Computed values

With DFT (PBEsol), we obtain for the neutral carbon vacancy in W2Cr2CN3 in P-6m2, no. 187 (32-atom supercell) a density of states within about 0.4 eV of the Fermi energy of 0.528 states/eV per atom.
With DFT (PBEsol), we obtain for Y2ScGa9 in P4/mmm, no. 123 a density of states within about 0.4 eV of the Fermi energy of 0.377 states/eV per atom.
With DFT-LDA, we obtain for Ir2Co5 in R-3m, no. 166 a density of states within about 0.4 eV of the Fermi energy of 1.415 states/eV per atom, a degree of spin polarisation around E_F of -20.88 % and a maximum local spin moment of 1.644 Bohr magnetons.
With DFT (PBEsol), we obtain for MgCd2Zn3O6 in P31m, no. 157 an effective mass of electrons of 0.13 m_e.